WC gives PdAuAl2 [C2/m] a computed energy band gap of 0.00 eV. DFT (LDA) gives η-AuSn4 [Ccce] a computed energy band gap of 0.00 eV. BLYP predicts that Pt4Ni3 [R3] (ferromagnetically ordered) has a computed energy band gap of 0.00 eV. rev-vdW-DF2 gives C2GeSi [R3m] (biaxially strained by -2% in the (0001) plane) a computed energy band gap of 0.00 eV.